Computed values

Crystal  Case  Method  Remark  Result
thermal ALD of Mo on Mo(111) from Mo(CO)6, then O3, then H2  doses: 10 Pa for 2 s then 100 Pa for 10 s then 100 Pa for 10 s, with 5 s purges  a mean-field microkinetic model on optB88-vdW//rev-vdW-DF2 (worse than guessing on published processes)  this model missed its lab check; the model has no sink for the precursor's carbon, so any that stays limits growth; saturation is unsure, as dense layers rebuild the surface; self-limited growth, with solid MoO2 favoured  net Mo growth per cycle (100 °C) 3.1 atoms/nm²
thermal MoSi2 ALD (MoO2Cl2 → SiH3CH3) on the Si-terminated (10-11) face of hexagonal-phase MoSi2  doses: 10 Pa for 2 s then 100 Pa for 10 s, with 5 s purges  a mean-field microkinetic model on rev-vdW-DF2 (worse than guessing on published processes)  this model missed its lab check; some by-products' volatility is assumed; saturation is unsure, as dense layers rebuild the surface; no growth of MoSi2, with solid C favoured; that may be false, as this functional puts deposition too far uphill  net Mo growth per cycle (200 °C) 0.00 atoms/nm²; net Si growth per cycle (200 °C) 0.00 atoms/nm²; net Mo growth per cycle (300 °C) 0.00 atoms/nm²; net Si growth per cycle (300 °C) 0.00 atoms/nm²